formula	space group	case	functional	remark	result
amorphous In-Ga-Zn oxide (In:Ga:Zn = 3:1:2)	-	O atom (neighbours Zn at 2.02 Å (which has 5 O), In at 2.11 Å (5 O), In at 2.19 Å (5 O), In at 2.21 Å (5 O); 2.55 Å from the defect) at an O vacancy holding two H (charge 0; as two H on metals; the missing O was bonded to 4 In; nearest metals In at 2.1 Å, In at 2.2 Å, In at 2.5 Å, In at 2.5 Å and Ga at 3.6 Å)	LAK ΔSCF on r²SCAN geometries	not checked against measurements; a learned potential made the glass	XPS chemical shift ΔE_b of the O 1s level relative to its mean in the defect-free film 0.13 eV
an intermediate of the gas-phase protolysis Pt(MeCp)(CH3)3 + HBr → Pt(MeCp)(CH3)2Br + CH4	-	singlet, whose only reacting bonds are the old Pt-C and the new H-C	PBE0-D3(BJ)//ωB97X-D3(BJ)	not checked against measurements	relative enthalpy at 298 K (vs. separated reactants) 80.3 kJ mol⁻¹
[TeO(OH)₂(H₂O)](aq) + H₂O₂(aq) = [Te(HO₂)(OH)₃](aq) + H₂O	-	ligand, in any protonation state: peroxide	DLPNO-CCSD(T)/CBS//B3LYP-D4 plus ωB97M-V/SMD solvation with no outer waters	not checked against measurements, and ωB97M-V/SMD's mean absolute error on binding constants is 9.3 log units	common logarithm of the reaction equilibrium constant at 25 °C -1.2
bare bixbyite Sc2O3(111)	-	reaction Sc* + H(Me2amd)(g) → Sc(Me2amd)* + H* (on O) (Me2amd = N,N'-dimethylacetamidinate) at a top Sc atom (originally bonded to 5 O), 1.67 nm² cell	r²SCAN+rVV10	not checked against measurements; a state may be metastable	ΔE_rxn for the ligand-uptake step -1.77 eV
aqueous Ge–H bond cleavage in GeH₃-H by H2O with the assistance of H₃PO₄	-	3 further explicit waters, etchant at 1 mol/L, direct path with no adduct	ωB97M-V/C-PCM//B3LYP-D4	this method missed its lab check	ΔG(separated reactants → reactant complex) at 25 °C 39.1 kJ mol⁻¹; Gibbs free energy of activation for Ge–O bond formation, Ge–H bond cleavage and 2 H transfers at 25 °C relative to the separated reactants 185.7 kJ mol⁻¹; Gibbs energy ΔG of the post-reactive complex relative to the reactants at infinite separation (25 °C) 29.2 kJ mol⁻¹
alpha-quartz SiO₂	-	complex formed by an aluminum dopant on a silicon site and a vacant oxygen site, net spin 1 μB at charge 0 and 0 μB at charge -1	DD-r²SCAN	one charge is never the lowest (negative U); such values missed their lab check	emission FWHM at 0 K for electron capture in charge state 0 0.79 eV; FWHM at 0 K of the luminescence from hole capture by a centre of charge -1 0.75 eV
Mo3 Si1	#223	calcium diffusing by the vacancy mechanism, on Mo's site, paired with a vacancy of Mo	optB86b-vdW on r²SCAN geometries	not checked against measurements	solute–vacancy binding energy (positive = attractive) 1.50 eV
Si dangling bond (backed by two N and one O) with added O near the interface of Si2N2O on Si(001)	-	3.4 Å into the amorphous Si2N2O from interface 2	HISS	one site in one model; the site was built around H, so may be tight; a lower structure may be missing; the passivant also bonds to other atoms; not checked against measurements	passivation reaction energy ΔE_r (products minus reactants, O₂ molecules as the atom reservoir, E_F at mid-gap of Si) -3.13 eV; passivation energy E_pass (H₂O in, H₂ out, negative = exothermic) at midgap Fermi level of Si -0.37 eV
gaseous SbCl2(OtBu)	-	name: (tert-butoxo)dichloroantimony	binary-encounter-Bethe (BEB) theory on Hartree-Fock orbitals with an ωB97M-V threshold	not checked against measurements	total electron-impact ionization cross section at 12 eV 0.588 Å²; total electron-impact ionization cross section at 15 eV 2.56 Å²; total electron-impact ionization cross section at 20 eV 7.54 Å²; total electron-impact ionization cross section at 30 eV 14.7 Å²; total electron-impact ionization cross section at 50 eV 20.7 Å²; total electron-impact ionization cross section at 70 eV 21.9 Å²
bare Pt(111)	-	ordered monolayer of the alcohol C8H18O (R-OH → RO* + ½ H2, R = octyl), 4.28 molecules per nm², 2 per cell	r²SCAN+rVV10 on rev-vdW-DF2 geometries	not checked against measurements	energy change per molecule on reaction of the gas with the uncoated surface (negative if energy is released) -0.24 eV; surface work function prior to functionalisation 5.84 eV
an extra Pt atom in organosilicate glass (SiCOH) with CH2 as a quarter of its bridges	-	charge 0, mean over cells' lowest sites	r2SCAN	the glass is a bond-switching model	QTAIM charge of Pt -0.55 e; total magnetic moment 0.0 μB
amorphous In-Ga-Zn oxide (In:Ga:Zn = 1:3:6)	-	O atom (bonded to 2 In and 2 Zn; 3.77 Å from the defect) at an O vacancy with one H 4.0 Å away (charge -1; as H on metal; the missing O was bonded to 2 Ga and 2 Zn; the metals nearest to the vacant site are Ga at 1.3 Å, Zn at 1.8 Å, Zn at 2.0 Å, Zn at 3.1 Å and Ga at 3.6 Å)	r2SCAN	not checked against measurements; a learned potential made the glass; metals trap two of the electrons, and in HSE06 such forms are almost never as stable as charge +1; includes a lasting rearrangement of the glass; without the cell's charged background, about 0.2 eV higher per unit of positive charge; with the core hole its sign may differ	O 1s binding energy shift without final-state effects, relative to the O average in the defect-free film -0.27 eV; O 1s binding energy shift in the initial-state approximation, relative to the same atom without the defect -0.04 eV
O2 Sn1	#136	rutile-type structure, in tension along [110], other stresses relaxed	r2SCAN	not checked against measurements; in r2SCAN an instability sets in before the peak	nominal tensile strain at the stress maximum 15 %
GaN(10-10), with one F on each top Ga and one H on each top N	-	surface F atom (bonded to Ga, and to Hf of the adsorbate; 0.2 Å above the adsorbate-free surface's top heavy atom; one of 2 alike) beside reacted Hf(NMe2)4 (turned into C8H25HfN4 (with H from the slab, on F)), coverage 1.01 per nm²	r²SCAN on r²SCAN+rVV10 geometries	other products may be lower	Q_Bader of F (ground state) -0.78 e; Bader charge on core-ionised F, counting the hole's positive charge -0.03 e; range of initial-state F 1s core-level shifts among like atoms (max − min) 0.15 eV
adsorbed Mg cluster of size n = 5 on Mo(110)	-	lowest form found, unreacted with the surface	RPBE	the same calculation in r2SCAN+rVV10 missed its lab check	average adatom–adatom binding energy per atom of the cluster, isolated-adatom reference (positive = attractive) 0.12 eV; energy per atom relative to the bulk metal -0.48 eV; average energy per atom needed to remove all atoms of the cluster from the surface to vacuum as free atoms 1.81 eV; reaction energy for dissociation into adsorbed fragments of 3 and 2 atoms 0.25 eV
substitutional H at a lattice site 0.7 Å below the stepped Ir(211) surface	-	H sits at the side of the vacancy, whose formation is included	rev-vdW-DF2	metastable, as the impurity lies lower away from the site	h_H above the clean-surface top atomic plane -0.42 Å; Δr(H) relative to the lattice site 1.65 Å; r(H–nearest Ir) 1.80 Å; Bader net atomic charge Q(H) -0.09 e; maximum host-atom displacement 0.12 Å
amorphous In-Zn oxide (In:Zn = 2:1)	-	O atom (bonded to 3 In; 2.09 Å from the defect) at interstitial H (charge -1; as a hydroxyl; nearest metals In at 2.4 Å, In at 2.7 Å, In at 2.7 Å, In at 3.3 Å and In at 3.4 Å)	r2SCAN	such values missed their lab check; a learned potential made the glass; it may ionize in a larger cell; metals trap two of the electrons, and in HSE06 such forms are almost never as stable as charge +1	¹⁷O quadrupole coupling constant (C_Q) 4.71 MHz; η (EFG) 0.79
rock-salt TaC	-	complex formed by a nitrogen dopant on a carbon site and a vacant carbon site, in the lowest form on its migration path	r2SCAN	a rival form or path lies close; not checked against measurements	minimum principal component of the elastic dipole tensor (positive = expansive) -5.8 eV; second-largest principal component of the elastic dipole tensor (positive if the defect expands the lattice) -5.3 eV; largest principal value of the elastic dipole tensor (positive for lattice expansion) -5.0 eV
bare, unpassivated (001) surface of the monoclinic polymorph of HfO₂	-	B atom (bonded to 4 H and B; 1.5 Å above the adsorbate-free surface's top heavy atom) of intact adsorbed B2H6, coverage 0.95 per nm²	HSE06 ΔSCF on r²SCAN+rVV10 geometries	its lab check passed, but had no case like this; the surface is metastable, as it has a lower form; at best metastable, as a reacted form is lower; a bond of the surface opens	B 1s core-level binding energy (CLBE, from the surface's pre-adsorption vacuum level, aligned to one measured peak) 196.72 eV
pristine W(100)	-	one impact of a neutral 25 eV He atom, incident along the normal, on a line that passes 1.86 Å from W at the top and 1.91 Å from W at the top, slab at 0 K	RPBE on r²SCAN geometries	not checked against measurements; one trajectory, not a mean	lasting energy change of the relaxed slab holding the He and whatever left it, at rest, relative to the untouched slab and the free projectile 6.54 eV
F adsorbed on clean Pd(111), coverage 3.8 nm⁻²	-	reaction 1/2 F2(g) → F(surface), 0.79 nm² cell	rev-vdW-DF2//r²SCAN+rVV10	r2SCAN+rVV10 missed its lab check; its electronic state is in doubt; r2SCAN+rVV10's magnetism here may be an artefact	average reaction energy from zero to this coverage -2.14 eV; mean ΔE_rxn from 1.3 nm⁻² up to this coverage -2.14 eV
P21/c-phase Hf₀.₅Zr₀.₅O₂ doped with strontium (3.12% of cations), with oxygen vacancies on 1.56% of oxygen sites for charge compensation and on another 1.56% without compensation	-	stress-free, one quasi-random Zr16Hf15SrO62 cell	r²SCAN+rVV10	-	ECN of Sr 5.2; mean bond length around Sr 2.451 Å; ECN of Hf 6.6; mean bond length around Hf 2.124 Å; ECN of Zr 6.5; mean bond length around Zr 2.138 Å
bare, unpassivated (110) InP	-	O atom (bonded to P of the surface) of reacted N2O (split into N2 (with no bond to the surface) and O (on P)), coverage 0.68 per nm²	HSE06 ΔSCF on r²SCAN+rVV10 geometries	its lab check passed, but had no case like this; other products may be lower	O 1s core-level binding energy (CLBE, from the surface's pre-adsorption vacuum level, aligned to one measured peak) 533.87 eV
wurtzite AlN	#186	platinum dopant on an aluminum site, charge -2, spin 1/2, about C1 symmetry, nucleus: Al with 4 N at 1.80 to 1.91 Å, 3.0 Å from the atom with the most spin	HSE06	the isotropic part lacks core polarization	smallest-magnitude principal value of the ²⁷Al hyperfine tensor 16.6 MHz; principal ²⁷Al hyperfine coupling of second-largest magnitude 17.1 MHz; largest-magnitude principal component of A(²⁷Al) 21.7 MHz